With r2SCAN, Reuss's bound at 300 K, we obtain for YC (Fm-3m) a B<sub>R</sub> (300 K, r2SCAN) of 125.0 GPa.
With r2SCAN, Reuss's bound at 300 K, we obtain for Hf3SnO8 (P1) a B<sub>R</sub> (300 K, r2SCAN) of 204.5 GPa.
Calculations on chalcopyrite BeGeP<sub>2</sub> with r2SCAN, Reuss's bound at 300 K yield a B<sub>R</sub> (300 K, r2SCAN) of 88.4 GPa.
With r2SCAN+rVV10, Reuss's bound at 300 K, we obtain for SrZn<sub>2</sub>Sb<sub>2</sub> (P-3m1) a B<sub>R</sub> (300 K, r2SCAN) of 47.5 GPa.
With r2SCAN, Reuss's bound at 300 K, we obtain for praseodymium aluminate (R-3c) a B<sub>R</sub> (300 K, r2SCAN) of 196.6 GPa.
With r2SCAN, Reuss's bound at 300 K, we obtain for cadmium cyanamide (R-3m) a B<sub>R</sub> (300 K, r2SCAN) of 86.3 GPa.
Calculations on Ruddlesden-Popper barium orthostannate (I4/mmm) with r2SCAN, Reuss's bound at 300 K yield a B<sub>R</sub> (300 K, r2SCAN) of 103.7 GPa.
Calculations on GeSi<sub>3</sub>O<sub>8</sub> (Immm) with r2SCAN, Reuss's bound at 300 K yield a B<sub>R</sub> (300 K, r2SCAN) of 272.6 GPa.